Simulation summary

When the gas-phase ion-pair formation e⁻ + HfCl2(OtBu) → HfCl(OtBu)⁺ + Cl⁻ + e⁻ is calculated with r²SCAN-D4//ωB97X-D3(BJ) (remark: not checked against measurements), the thermochemical threshold energy at 0 K is 8.26 eV.
When the reaction SiH2Cl* → SiHCl* + H* on Si-terminated ZrSi2(021) (axes c < a < b) is calculated with r²SCAN+rVV10//rev-vdW-DF2 (remark: not checked against measurements), the reaction energy (each species adsorbed separately) is -0.39 eV.
We ran PBEsol on HSE06 geometries on interstitial C in monoclinic HfO$_{2}$ (#14) (charge -1, spin 1/2, about C1 symmetry, nucleus: Hf with 7 O at 2.11 to 2.31 Å and 1 C at 2.17 Å, 2.17 Å from the atom with the most spin) (remark: this charge is never the stable one; the isotropic part lacks core polarization) and found that its isotropic ¹⁷⁷Hf hyperfine coupling a is 8.22 MHz and its axial ¹⁷⁷Hf hyperfine coupling b (A∥ = a + 2b) is 2.66 MHz.
When interstitial C in cubic O$_{3}$SrTi (#221) is calculated with DFT (r2SCAN) (remark: the perfect host is probably unstable at 0 K; the spin is unsure; a lower state may be missing), the unpaired electrons (charge +4) is 0.0, the unpaired electrons (charge 0) is 0.0, the unpaired electrons (charge -1) is 1 and the unpaired electrons (charge -2) is 0.0.
When the gas-phase reaction SiI3OCH(CH2N(CH3)2)(CH3) → SiI3OCH(CH2NCH3)(CH3) + CH3 is calculated with a collision-limit estimate on ωB97M(2)//PBE0-D3(BJ) with Lindemann falloff (remark: not checked against measurements; a species has a lower, rearranged form), the log10 of an upper bound on the rate constant in s⁻¹ (300 °C, in 100 Pa of N2) is -9.6.
When an O vacancy in amorphous In-Ga-Zn oxide (In:Ga:Zn = 3:1:1) (Fermi level at the conduction band minimum, against ½O2) is calculated with DFT (r2SCAN) (remark: a learned potential made the glass; not checked against measurements), the standard deviation over samples of the formation energy at the most stable site (charge +2) is 0.33 eV and the standard deviation over samples of the formation energy at the most stable site (charge 0) is 0.17 eV.
When NH$_{3}$-assisted hydrolysis of the Si–O bond in the SiO$_{2}$ cluster model Si(OSiH$_{3}$)$_{2}$(OH)-OSiH$_{3}$ in aqueous solution (with 3 extra explicit water molecules and 1 M etchant, via an associative route) is calculated with r²SCAN-D4/SMD//B3LYP-D4 (remark: this method missed its lab check; the change with temperature is unreliable), the log10 of the Eyring rate per bond in s⁻¹ (80 °C, 1 mol/L of etchant) is 3.8.
When the surface step Ti(CH$_{3}$)* + H* → Ti* + CH$_{4}$* over Al-terminated Al$_{3}$Ti(110) is calculated with optB88-vdW//rev-vdW-DF2 (remark: this method puts whole depositions too far uphill), the reaction energy (each species adsorbed separately) is 0.07 eV.
When the reaction Si-O + NH3 → Si-NH2 + H-O of one molecule with one Si-O bond in porous organosilicate glass (SiCOH) with a CH3:Si ratio of 2:3 (Si$_{27}$C$_{18}$O$_{45}$H$_{54}$ model) (single site chosen for a low-energy transition state: bond length 1.64 Å, Si under attack with 3 O and 1 C neighbors, departing O with 2 Si neighbors and a bond angle of 131°) is calculated with r²SCAN+rVV10 (remark: this method missed its lab check on reaction energies; the glass is a bond-switching model), the reaction energy (from the free gas and the empty glass, negative if favourable) is 0.29 eV.
We ran r²SCAN+rVV10 on the reaction Ga* + F* + Hhfac(g) → Ga(hfac)* + HF(g) at a top Ga atom (originally bonded to 5 F) on fivefold site of GaF$_{3}$(01-12) (2.01 nm² surface cell) (remark: not checked against measurements) and found that its reaction energy of the ligand's uptake is -1.05 eV.
We ran DFT (r2SCAN) on phi-AgIn$_{2}$ (#140) (remark: not checked against measurements) and found that its share of the projected density of states at the Fermi level (Ag s orbitals) is 5 %, its share of the projected density of states at the Fermi level (Ag p orbitals) is 3 %, its share of the projected density of states at the Fermi level (Ag d orbitals) is 5 %, its share of the projected density of states at the Fermi level (In s orbitals) is 18 %, its share of the projected density of states at the Fermi level (In p orbitals) is 69 % and its share of the projected density of states at the Fermi level (In d orbitals) is 1 %.
We ran transition-state theory on optB88-vdW//r²SCAN+rVV10 on acetylacetone (enol) adsorbed on TiN(111) ending in a complete oxygen layer at the would-be nitrogen sites, with every third O atom bonded to H (0.93 nm² supercell) (remark: not checked against measurements) and found that its Arrhenius activation energy of molecular desorption (250 °C) is 1.06 eV, its log10 of the rate constant of molecular desorption in s⁻¹ (150 °C) is 5.5, its log10 of the rate constant of molecular desorption in s⁻¹ (250 °C) is 7.9, its log10 of the rate constant of molecular desorption in s⁻¹ (350 °C) is 9.5 and its log10 of the rate constant of molecular desorption in s⁻¹ (450 °C) is 10.7.
We ran RPBE on rescaled r²SCAN geometries on an additional N atom in a-Ti$_{37}$Al$_{27}$C$_{36}$ (in one cell, at the highest saddle of the easiest endless path, with nearby atoms Al 1.81, Al 1.85, Al 1.93, Ti 2.41 Å away, without zero-point energy) (remark: not checked against measurements; for H in metallic glasses such barriers are mostly above the measured ones; a learned potential made the glass) and found that its activation energy of permeation (per atom, from N2 gas) is 0.00 eV and its activation energy of diffusion is 1.11 eV.
We ran transition-state theory on optB88-vdW//r²SCAN+rVV10 on the reaction Ti(NMe2)4 → Ti(NMe2)3* + NMe2* (Ti(NMe2)4 = tetrakis(dimethylamido)titanium) on clean Co(0001) (at a gas pressure of 10 Pa, in a 0.84 nm² simulation cell) (remark: r2SCAN+rVV10 missed its lab check on sticking probabilities; crowded by its periodic images; the product can fall back, so it assumes a further step that takes 1 s; the saddle may be that of another motion) and found that its log10 of the net rate per site in s⁻¹, ignoring competing reactions (150 °C) is 0.2, its log10 of the net rate per site in s⁻¹, ignoring competing reactions (250 °C) is -0.4, its log10 of the net rate per site in s⁻¹, ignoring competing reactions (350 °C) is -3.2 and its log10 of the net rate per site in s⁻¹, ignoring competing reactions (450 °C) is -5.3.
We ran r²SCAN+rVV10 on CF$_{2}$ on hydroxylated β-Ga$_{2}$O$_{3}$(010) with 5.8 nm⁻² terminal and 5.8 nm⁻² bridging OH (coverage 0.73 per nm², reacted: CHOF2 (with OH from the surface, on Ga)) (remark: not checked against measurements; other products may be lower) and found that its reactive adsorption energy from the gas (negative if exothermic) is -2.02 eV.
We ran rev-vdW-DF2 on MoBr$_{4}$ adsorbed on the Mo(110) surface precovered with 5.3 × 10^14 Br atoms/cm² (surface cell area 1.12 nm²) (remark: it may split as it lands) and found that its net Bader charge on the adsorbate is -1.03 e, its work function change on adsorption is 0.12 eV and its highest harmonic wavenumber of the adsorbate is 237 cm-1.
We ran HSE06 on r²SCAN geometries on an O atom (bonded to 2 In and 2 Zn at 1.90 to 2.23 Å) in low-density amorphous InGaZnO$_{4}$ (5.24 g/cm³) (pristine, quenched model 5) (remark: such values missed their lab check; a learned potential made the glass) and found that its quadrupole coupling C_Q of ¹⁷O is 4.45 MHz.
When gaseous Ir(CO)(CNMe)⁺ (singlet, cation of: carbonyl(methyl isocyanide)iridium) is calculated with B2GP-PLYP-D3(BJ)//ωB97X-D3(BJ) (remark: a ground state's spin is unsure; the ion may have a lower form), the electronic energy of the triplet relative to the singlet is 0.33 eV.
When a Ga atom (bonded to 4 O; 3.13 Å from the defect) at an O vacancy holding one H (charge +1; as H on metal; the missing O was bonded to 1 In and 2 Ga; nearest metals Zn at 2.0 Å, In at 2.3 Å, Ga at 2.7 Å, Ga at 3.1 Å and Ga at 3.4 Å) in amorphous multicomponent oxide with In, Ga and Zn cations in a mole ratio of 1:4:1 is calculated with DFT (r2SCAN) (remark: such values missed their lab check; a learned potential made the glass; includes a lasting rearrangement of the glass), the quadrupole coupling C_Q of ⁷¹Ga is 13.4 MHz and the field-gradient asymmetry η is 0.51.
When the gas-phase dissociation WCp(CO)2⁻ → W(CO)2⁻ + Cp is calculated with ωB97M-V//ωB97X-D3(BJ) (remark: not checked against measurements; a ground state's spin is unsure; spin-contaminated), the dissociation energy at 0 K is 4.96 eV.
When nitrogen atoms inserted at random interstitial positions in AlRh (#221) (2.8 defects per 100 lattice sites) is calculated with DFT (PBEsol), the density of states at the Fermi level is 0.31 states/(eV atom).
We ran RPBE on r²SCAN geometries on a lattice Si atom given an initial recoil energy in ordered Si$_{0.5}$Ge$_{0.5}$ (#216) (single 15.7 eV recoil event, 4 Ge nearest neighbours, 144-atom supercell at 0 K, initial velocity ~3° from [111] and 3° from the vector to one of those neighbours, aimed to miss the Ge atom 2.4 Å ahead by 0.1 Å) (remark: not checked against measurements) and found that its potential energy over the perfect crystal's (at the trajectory's highest frame) is 11.86 eV.
When the gas-phase dissociative ionization e⁻ + MoMeCl5 → MoMeCl4⁺ (rearranged) + Cl + 2 e⁻ is calculated with B2GP-PLYP-D3(BJ)//ωB97X-D3(BJ) (remark: not checked against measurements), the thermochemical threshold energy at 0 K is 9.74 eV.
We ran scalar-relativistic ωB97M-V on a two-atom system of uncharged Ni and Zn in free space (lowest state found, impact parameter b = 0, vs. E$_{cm}$) (remark: not checked against measurements) and found that its distance of closest approach (at 1000 eV) is 0.538 Å and its distance of closest approach (at 3000 eV) is 0.3833 Å.